DFT results

r²SCAN0 predicts that O5Tm2Zr (C2/m) has an ε(0) of 10.7.

rev-vdW-DF2 gives SiSnY (Cmcm) a calculated VBM–CBM gap of 0.00 eV.

DFT (r2SCAN) gives Cd2NbO6Ta (P3) a calculated Kane energy at the minimum direct band gap of 1.24 eV.

r²SCAN+U gives Fe2Pt2O7 (P21/c) a volumetric mass density of 8.64 g cm⁻³ and a formation energy ΔEcp relative to the most competing phases of 16 meV atom⁻¹.

DFT (r2SCAN) gives AgO2Y (R-3m) (temperature: 300) a κL along c at room temperature (r2SCAN-BTE) of 19.76 W/(m K) and a ratio of lattice thermal conductivity to coefficient of linear thermal expansion at room temperature (r2SCAN) of 4.45 MW/m.

hybrid DFT (HSE06) predicts that Cs2Te3Ti (Cmcm) has a calculated VBM–CBM gap of 1.16 eV.

hybrid DFT (HSE06) predicts that GaLiPtZr (F-43m) has a formation energy per atom of -0.99 eV atom⁻¹.

DFT (r2SCAN) predicts that Na3P (P213) (without spin polarization) has a formation energy per atom of -0.42 eV atom⁻¹. Measurements on Na3P (Na3As type, P63/mmc) find a formation enthalpy of -32 kcal/mol.

DFT (PBEsol) gives Be12HfLi2Pt3 (Imm2) a volumetric mass density of 8.29 g cm⁻³ and a formation energy ΔEcp relative to the most competing phases of -39 meV atom⁻¹.

DFT (r2SCAN) gives ScSeSi (P4/nmm) a formation energy per atom of -1.12 eV atom⁻¹.

hybrid DFT (HSE06) gives Al2O3 (Pnma) a formation energy per atom of -3.13 eV atom⁻¹. In the lab, Al2O3 (phase not stated) shows a formation enthalpy of -1676 kJ/mol (298.15 K).

DFT (PBEsol) gives Hf2Pt2InSb (P-4m2) a formation energy per atom of -0.90 eV atom⁻¹.

DFT (r2SCAN) predicts that the (0001) face of HgO3Ti (R-3) has an ionization potential of 6.23 eV.

DFT (r2SCAN) gives AlBeCrSe4 (Imma) a calculated VBM–CBM gap of 1.19 eV.

DFT (r2SCAN) gives LaO6SbSi (P312) (temperature: 300) a largest principal value of the r2SCAN BTE lattice thermal conductivity tensor at room temperature of 9.50 W/(m K), a Tr(κL)/3 of the isotopically pure material at room temperature (BTE, r2SCAN functional) of 8.82 W/(m K), a Γ_4ph/Γ_total of heat-carrying phonons at room temperature (r2SCAN, BTE) of 4.4 %, a Λ50 at room temperature (phonon BTE, r2SCAN) of 28.9 nm, a κ_lat along the a axis at room temperature from the phonon Boltzmann equation in r2SCAN of 9.50 W/(m K) and a lattice contribution to the thermal conductivity along b at room temperature (Boltzmann transport, r2SCAN meta-GGA) of 9.50 W/(m K).

r²SCAN+rVV10 gives zinc-blende AsGa (F-43m) (temperature: 300) a κL along c at room temperature (r2SCAN-BTE) of 45.92 W/(m K) and a κL enhancement of the isotopically pure crystal over natural abundance at room temperature in r2SCAN with van der Waals interactions of 2.2 %. In experiments on AsGa (F-43m), the thermal conductivity is 0.44 W/(cm K).